DFT results

We ran r2SCAN meta-GGA on interstitial Si near the interface of SiO2 on Si3N4 (6.6 Å into the amorphous Si3N4 from interface 2, bonded to 4 N at charge +4, bonded to 1 H + 2 N + 1 Si at charge -2) (remark: one site in one model; a metastable level in HSE06; includes a wider rearrangement of the stack; the defect moves or rebonds away from this site; not converged with the cell's size; its depth differs with its charge; the same calculation in HSE06 missed its lab check) and found that its ε(-1/-2) − E_VBM, a-Si3N4 is 2.35 eV.